Q: What does TASK on r²SCAN geometries give for InAlP2(P-4m2):Te_P 6.25%, 1.4×10²¹ cm⁻³ (ordered alloy, periodic array of neutral dopants, at the undoped r2SCAN lattice, no spin-orbit coupling) (remark: the same calculation in HSE06 missed its lab check; the band edge that is followed isn't the host's outermost in this method)?
A: The calculated ΔEg (undoped host, same electron density, jellium background) is -0.070 eV.

Task: estimate the HSE06 on r²SCAN geometries result for AlP (F-43m) with Cd on 3.12% of the Al sites (7.6×10²⁰ cm⁻³) (periodic array of neutral dopants, at the undoped r2SCAN lattice, no spin-orbit coupling) (remark: this method missed its lab check).
Answer: calculated shift in band-gap energy when the undoped host is given as many holes, balanced by a uniform negative background charge 0.005 eV, optical effective mass of the undoped host with the same number of holes in a jellium background 0.613 m0 and unscreened plasmon energy of the undoped host at matched hole density in a homogeneous neutralizing background 1.31 eV

Q: What does DFT (r2SCAN) give for Br_Se-doped wurtzite CdSe (P63mc, 2.78% of Se sites, 4.9×10²⁰ cm⁻³) (periodic array of neutral dopants, at the undoped r2SCAN+rVV10 lattice, no spin-orbit coupling) (remark: the same calculation in HSE06 missed its lab check)?
A: The calculated ΔEg (undoped host, same electron density, jellium background) is -0.014 eV, the increase in the absorption threshold energy on adding the same number of electrons to the undoped host in jellium is 1.230 eV, the electron optical effective mass (undoped host, same electron concentration, jellium background) is 0.332 m0 and the Drude plasma frequency of the pristine host with the same electron concentration and a uniform compensating background is 1.42 eV.

Q: What does TASK on r²SCAN geometries give for heavily magnesium-doped BP (F-43m, 2.7×10²¹ dopant atoms/cm³ on 6.25% of the boron sites) (periodic array of neutral dopants, at the undoped r2SCAN lattice, no spin-orbit coupling) (remark: the same calculation in HSE06 missed its lab check)?
A: The calculated shift in band-gap energy when the undoped host is given as many holes, balanced by a uniform negative background charge is 0.040 eV, the optical effective mass of the undoped host with the same number of holes in a jellium background is 0.404 m0 and the unscreened plasmon energy of the undoped host at matched hole density in a homogeneous neutralizing background is 3.02 eV.

Q: What does DFT (r2SCAN) give for GaAlAs2 in the P-4m2 structure with 6.25% substitution of Al by Zn (6.8×10²⁰ cm⁻³) (ordered alloy, periodic array of neutral dopants, at the undoped r2SCAN lattice, no spin-orbit coupling) (remark: the same calculation in HSE06 missed its lab check)?
A: The calculated shift in band-gap energy when the undoped host is given as many holes, balanced by a uniform negative background charge is 0.013 eV, the blue shift of the absorption edge of the undoped host at the same hole concentration in jellium is 0.275 eV, the optical effective mass of the undoped host with the same number of holes in a jellium background is 0.486 m0 and the unscreened plasmon energy of the undoped host at matched hole density in a homogeneous neutralizing background is 1.39 eV.

Q: What does r²SCAN on r²SCAN+rVV10 geometries give for 2H-MoS2 (P63/mmc) with a substitutional Ta_Mo density of 5.8×10²⁰ cm⁻³ (3.12% of the Mo sublattice) (bulk layered crystal, periodic array of neutral dopants, at the undoped r2SCAN+rVV10 lattice, no spin-orbit coupling) (remark: the same calculation in HSE06 missed its lab check)?
A: The calculated shift in band-gap energy when the undoped host is given as many holes, balanced by a uniform negative background charge is 0.007 eV, the optical effective mass of the undoped host with the same number of holes in a jellium background is 0.848 m0 and the unscreened plasmon energy of the undoped host at matched hole density in a homogeneous neutralizing background is 0.968 eV.

Q: What does DFT (r2SCAN) give for F-43m AlSb containing 2.7×10²⁰ cm⁻³ of Si_Sb defects (1.56% of Sb sites) (periodic array of neutral dopants, at the undoped r2SCAN+rVV10 lattice, no spin-orbit coupling) (remark: the same calculation in HSE06 missed its lab check)?
A: The calculated shift in band-gap energy when the undoped host is given as many holes, balanced by a uniform negative background charge is 0.009 eV, the optical effective mass of the undoped host with the same number of holes in a jellium background is 0.401 m0 and the unscreened plasmon energy of the undoped host at matched hole density in a homogeneous neutralizing background is 0.959 eV.

Task: estimate the TASK on r²SCAN geometries result for 1.4×10²¹ cm⁻³ Mg-doped GaAlAs2 (P-4m2 host, Al-site dopant fraction 12.5%) (ordered alloy, periodic array of neutral dopants, at the undoped r2SCAN lattice, no spin-orbit coupling) (remark: the same calculation in HSE06 missed its lab check).
Answer: calculated shift in band-gap energy when the undoped host is given as many holes, balanced by a uniform negative background charge 0.029 eV, optical effective mass of the undoped host with the same number of holes in a jellium background 0.507 m0 and unscreened plasmon energy of the undoped host at matched hole density in a homogeneous neutralizing background 1.93 eV

Task: estimate the HSE06 on r²SCAN geometries result for heavily cadmium-doped AlP (F-43m, 1.5×10²¹ dopant atoms/cm³ on 6.25% of the aluminum sites) (periodic array of neutral dopants, at the undoped r2SCAN lattice, no spin-orbit coupling) (remark: this method missed its lab check).
Answer: calculated shift in band-gap energy when the undoped host is given as many holes, balanced by a uniform negative background charge 0.023 eV, optical effective mass of the undoped host with the same number of holes in a jellium background 0.637 m0 and unscreened plasmon energy of the undoped host at matched hole density in a homogeneous neutralizing background 1.81 eV

Task: estimate the TASK on r²SCAN geometries result for heavily germanium-doped GaSb (F-43m, 1.1×10²¹ dopant atoms/cm³ on 6.25% of the antimony sites) (periodic array of neutral dopants, at the undoped r2SCAN+rVV10 lattice, no spin-orbit coupling) (remark: the same calculation in HSE06 missed its lab check).
Answer: calculated shift in band-gap energy when the undoped host is given as many holes, balanced by a uniform negative background charge 0.002 eV, blue shift of the absorption edge of the undoped host at the same hole concentration in jellium 0.732 eV, optical effective mass of the undoped host with the same number of holes in a jellium background 0.336 m0 and unscreened plasmon energy of the undoped host at matched hole density in a homogeneous neutralizing background 2.12 eV

Task: estimate the DFT (r2SCAN) result for tungsten-doped Zn2SnO4 (P4122) (W on 3.12% of Zn sites, 7.7 × 10²⁰ W atoms per cm³) (periodic array of neutral dopants, site beside 6 O, at the undoped r2SCAN lattice, site symmetry 2, no spin-orbit coupling) (remark: the same calculation in HSE06 missed its lab check).
Answer: calculated ΔEg (undoped host, same electron density, jellium background) -0.010 eV, increase in the absorption threshold energy on adding the same number of electrons to the undoped host in jellium 0.955 eV, electron optical effective mass (undoped host, same electron concentration, jellium background) 0.398 m0 and Drude plasma frequency of the pristine host with the same electron concentration and a uniform compensating background 1.63 eV

Task: estimate the LAK on r²SCAN geometries result for heavily silicon-doped BAs (F-43m, 1.1×10²¹ dopant atoms/cm³ on 3.12% of the arsenic sites) (periodic array of neutral dopants, at the undoped r2SCAN lattice, no spin-orbit coupling) (remark: the same calculation in HSE06 missed its lab check).
Answer: calculated shift in band-gap energy when the undoped host is given as many holes, balanced by a uniform negative background charge 0.018 eV, optical effective mass of the undoped host with the same number of holes in a jellium background 0.358 m0 and unscreened plasmon energy of the undoped host at matched hole density in a homogeneous neutralizing background 2.10 eV

Task: estimate the HSE06 on r²SCAN geometries result for heavily silicon-doped GaSb (F-43m, 1.1×10²¹ dopant atoms/cm³ on 6.25% of the antimony sites) (periodic array of neutral dopants, at the undoped r2SCAN+rVV10 lattice, no spin-orbit coupling) (remark: this method missed its lab check).
Answer: calculated shift in band-gap energy when the undoped host is given as many holes, balanced by a uniform negative background charge -0.028 eV, blue shift of the absorption edge of the undoped host at the same hole concentration in jellium 0.669 eV, optical effective mass of the undoped host with the same number of holes in a jellium background 0.349 m0 and unscreened plasmon energy of the undoped host at matched hole density in a homogeneous neutralizing background 2.08 eV

Q: What does TASK on r²SCAN geometries give for heavily zinc-doped AlP (F-43m, 1.5×10²¹ dopant atoms/cm³ on 6.25% of the aluminum sites) (periodic array of neutral dopants, at the undoped r2SCAN lattice, no spin-orbit coupling) (remark: the same calculation in HSE06 missed its lab check)?
A: The calculated shift in band-gap energy when the undoped host is given as many holes, balanced by a uniform negative background charge is 0.060 eV, the optical effective mass of the undoped host with the same number of holes in a jellium background is 0.658 m0 and the unscreened plasmon energy of the undoped host at matched hole density in a homogeneous neutralizing background is 1.78 eV.

Q: What does TASK on r²SCAN geometries give for Zr-doped Zn2SnO4 (P4122), 6.25% Zr_Zn, 1.5×10²¹ cm⁻³ (periodic array of neutral dopants, site beside 6 O, at the undoped r2SCAN lattice, site symmetry 2, no spin-orbit coupling) (remark: the same calculation in HSE06 missed its lab check; another form is close in energy, and other methods may prefer it)?
A: The calculated ΔEg (undoped host, same electron density, jellium background) is -0.104 eV, the increase in the absorption threshold energy on adding the same number of electrons to the undoped host in jellium is 1.736 eV, the electron optical effective mass (undoped host, same electron concentration, jellium background) is 0.607 m0 and the Drude plasma frequency of the pristine host with the same electron concentration and a uniform compensating background is 2.65 eV.

Task: estimate the LAK on r²SCAN geometries result for ZnO (P63mc) with I on 1.39% of the O sites (5.9×10²⁰ cm⁻³) (periodic array of neutral dopants, at the undoped r2SCAN lattice, no spin-orbit coupling) (remark: the same calculation in HSE06 missed its lab check).
Answer: calculated ΔEg (undoped host, same electron density, jellium background) -0.004 eV, increase in the absorption threshold energy on adding the same number of electrons to the undoped host in jellium 0.920 eV, electron optical effective mass (undoped host, same electron concentration, jellium background) 0.398 m0 and Drude plasma frequency of the pristine host with the same electron concentration and a uniform compensating background 1.43 eV

Q: What does LAK on r²SCAN geometries give for F-43m SiGe containing 7.3×10²⁰ cm⁻³ of Be_Si defects (3.12% of Si sites) (ordered alloy, periodic array of neutral dopants, at the undoped r2SCAN lattice, no spin-orbit coupling) (remark: the same calculation in HSE06 missed its lab check)?
A: The calculated shift in band-gap energy when the undoped host is given as many holes, balanced by a uniform negative background charge is 0.030 eV, the optical effective mass of the undoped host with the same number of holes in a jellium background is 0.365 m0 and the unscreened plasmon energy of the undoped host at matched hole density in a homogeneous neutralizing background is 2.35 eV.

Q: What does LAK on r²SCAN geometries give for GaSb (F-43m) with Ge on 1.56% of the Ga sites (2.7×10²⁰ cm⁻³) (periodic array of neutral dopants, at the undoped r2SCAN+rVV10 lattice, no spin-orbit coupling) (remark: the same calculation in HSE06 missed its lab check)?
A: The calculated ΔEg (undoped host, same electron density, jellium background) is -0.003 eV.